First-principles data

r2SCAN+rVV10 gives the reaction Hf-O + H2 → Hf-H + H-O of one molecule with one Hf-O bond in amorphous HfO2 network (at one 2.2 Å bond picked as typical, with the attacked Hf bonded to 8 O, and the leaving O to 3 Hf at angles of 103° and 144° to the bond, with the molecule beside it, before it reacts) (remark: a learned potential made the glass) a r(Hf_attacked–O_leaving) of 2.19 Å, an interatomic distance from the attacked Hf center to the attacking H of the reacting molecule of 4.06 Å, a H(attacking)–H(transferred) distance of 0.75 Å and an interatomic distance between the departing O and the migrating H of 5.03 Å.